Computed values

1. beta-Si₃N₄, yttrium replacing silicon, -1 charge state, 1 × 10²⁰ defects per cm³, excluding scattering by free carriers, isotropic average: r²SCAN + T-matrix and Boltzmann transport (remark: this method missed its lab check on dopants that give free carriers; the defect's scattering is probably a little low; this method makes the pure crystal's conductivity far too high) additional thermal resistivity at 300 K 13 m K/kW